Simulation summary

At the r2SCAN+rVV10 level, P-6m2 LiPd(10-11) on F-43m ZnS(110) (remark: this method failed a lab check: work of separation) shows a work of separation of 1.30 J/m2. According to r2SCAN+rVV10, a gadolinium oxide (110) [Ia-3]/SiGe(110) [F-43m] stack has a work of separation of 2.01 J/m2, a shortest film–substrate distance of 1.70 Å and a dipole-induced potential shift at the interface of -3.27 eV. At the r2SCAN+rVV10 level, F-43m SiGe(110) on P42/mnm SnO2(110) shows a work of separation of 2.30 J/m2, a shortest film–substrate distance of 1.68 Å and a dipole-induced potential shift at the interface of -0.834 eV. According to r2SCAN+rVV10, a bismuth oxychloride (001) [P4/nmm]/palladium disulfide (001) [Pbca] stack has a work of separation of 0.377 J/m2, a shortest film–substrate distance of 3.30 Å and a dipole-induced potential shift at the interface of 0.0819 eV. According to r2SCAN+rVV10, an aluminum nitride (11-20) [P6_3mc]/tin niobate (100) [C2/c] stack has a work of separation of 1.02 J/m2, a shortest film–substrate distance of 1.97 Å and a dipole-induced potential shift at the interface of 1.25 eV. At the r2SCAN+rVV10 level, a gallium phosphide (110) [F-43m]/thorium(IV) nitride (01-15) [R-3m] stack, lattice match 3 shows a work of separation of 1.34 J/m2, a shortest film–substrate distance of 1.91 Å and a dipole-induced potential shift at the interface of 1.23 eV. At the r2SCAN+rVV10 level, a Ti2AlC(0001) [P6_3/mmc]/dicobalt silicide (001) [Pnma] stack shows a work of separation of 4.58 J/m2, a shortest film–substrate distance of 2.19 Å and a contact potential difference of -0.260 eV. According to r2SCAN+rVV10, a lanthanum oxide (0001) [P-3m1]/InGaO3(0001) [P6_3/mmc] stack has a work of separation of 1.16 J/m2, a shortest film–substrate distance of 1.84 Å and a dipole-induced potential shift at the interface of 0.633 eV. According to r2SCAN+rVV10, a tin(101) [I4_1/amd]/magnesium oxide (100) [Fm-3m] stack (remark: this method failed a lab check: work of separation) has a work of separation of 0.412 J/m2. At the r2SCAN+rVV10 level, W(110) on Al2O3(11−20) (corundum structure) (remark: this method failed a lab check: a work of adhesion's change between two substrates) shows a work of separation of 2.09 J/m2, a work of adhesion (lesser of the work of separation and twice the metal surface energy) of 2.09 J/m2 and an equilibrium wetting angle θeq of 118 degrees. According to r2SCAN+rVV10, V(110) on YAlO3(100) (orthorhombic perovskite structure) (remark: this method failed a lab check: a work of adhesion's change between two substrates) has a work of separation of 2.45 J/m2, a work of adhesion (lesser of the work of separation and twice the metal surface energy) of 2.45 J/m2 and an equilibrium wetting angle θeq of 99.4 degrees. At the r2SCAN+rVV10 level, I41/amd YVO4(110) on P63mc ZnO(10-10) shows a work of separation of 0.866 J/m2, a shortest film–substrate distance of 1.97 Å and a dipole-induced potential shift at the interface of 0.350 eV.